DFT results

Within RPBE//rev-vdW-DF2, the elementary step CH3C(O)2CC(CH)O* + * → CH3C(O)O* + CHC(C)O* on Ru(10-15) (remark: not checked against measurements) is found to have a reaction energy (each species adsorbed separately) of -1.63 eV.

The reaction WF6 → WF5* + F* at a full inhibitor layer of (dimethylamino)trimethylsilane (bound by SiMe3(NMe2) + H* → SiC3H9* + C2H7N; 2.8 per nm²) on amorphous SiO2 film surface with an areal OH density of 4.1/nm² (supercell area of 1.45 nm²) was studied in r2SCAN+rVV10 (remark: not checked against measurements; one patch of a glass that a learned potential made; the slab has a lower form), where its reaction energy (from the separated reactants to the adsorbed products) equals 0.40 eV.

Within r2SCAN+rVV10//rev-vdW-DF2, the reaction of adsorbed cyclo[CCCH(O)CHCHCH] with adsorbed O to adsorbed cyclo[CCCCH(O)CHCH] and OH on Mo(321) (remark: not checked against measurements) is found to have a reaction energy (each species adsorbed separately) of 0.76 eV.

NH* → H* + N* on Si/Ti-terminated Ti5Si3(0001) was studied in optB88-vdW//rev-vdW-DF2 (remark: not checked against measurements; the program warned about an electronic state), where its reaction energy (each species adsorbed separately) equals -1.23 eV.

Within r2SCAN+rVV10//rev-vdW-DF2, the dissociation of adsorbed SiClCH3 into adsorbed SiCH3 and adsorbed Cl on the Ru/Si-terminated (110) surface of CsCl-type RuSi (remark: not checked against measurements) is found to have a reaction energy (each species adsorbed separately) of 0.44 eV.

The reaction Hf(MeCp)2Me(OMe) → Hf(MeCp)2(OMe)* + Me* (Hf(MeCp)2Me(OMe) = methoxo(methyl)bis(methylcyclopentadienyl)hafnium) on bare W(110) (1.13 nm² cell) was studied in RPBE//r2SCAN+rVV10 (remark: not checked against measurements), where its reaction energy (from the separated reactants to the adsorbed products, with the surface annealed) equals -0.85 eV.

The reaction O-H* + O-HfCl3* → (O)2HfCl2* + HCl (later ligand exchange; following O-H* + HfCl4 → O-HfCl3* + HCl; the grafted Hf is bonded to two O and one OH of the surface) on hydroxylated monoclinic ZrO2(-111) surface with a bridging OH density of 4.5 nm⁻² (surface supercell of 1.33 nm²) was studied in r2SCAN+rVV10 (remark: not checked against measurements), where its reaction energy (to the separated products) equals 2.21 eV, its reaction energy (to the separated products, at the best site found) equals 1.98 eV, its reaction energy (to the adsorbed products, before desorption) equals 1.54 eV and its desorption energy of the gaseous product equals 0.67 eV.

Within r2SCAN+rVV10//rev-vdW-DF2, *Ti(CH3)Cl → *Ti(CH3) + *Cl on C54-TiSi2(111) (Si-terminated) (remark: this method puts whole depositions too far uphill) is found to have a reaction energy (each species adsorbed separately) of 0.61 eV.

the CH2NCH* + O* → CH2NC* + OH* step on the (111) surface of Cu was studied in rev-vdW-DF2 (remark: not checked against measurements), where its reaction energy (each species adsorbed separately) equals -0.50 eV.

Within rev-vdW-DF2, the elementary step CHCHCHCHCCHC* + * → CHCHCCHC* + C2H2* on Rh(111) (remark: not checked against measurements) is found to have a reaction energy (each species adsorbed separately) of 0.34 eV.

the reaction Mo(OH)* + H* → Mo* + H2O* on Mo/Si-terminated tetragonal MoSi2(110) was studied in RPBE//rev-vdW-DF2 (remark: this method puts whole depositions too far uphill), where its reaction energy (each species adsorbed separately) equals 1.08 eV.

Within rev-vdW-DF2, the bond-breaking step that turns adsorbed CH3CCH into adsorbed CH3CC plus hydrogen adatom on Al/Co-terminated CoAl(110) (remark: not checked against measurements) is found to have a reaction energy (each species adsorbed separately) of 0.12 eV.